Calculated properties

We ran optB88-vdW on Cd₅PbS₃Se₃ (Cm, No. 8) and found that its average electron effective mass is 0.19 m0.

When HfSn₂SiO₈ (C2, No. 5) (on the lattice of Sn2GeSiO8) is calculated with GGA-PBE, the average electron effective mass is 0.60 m0.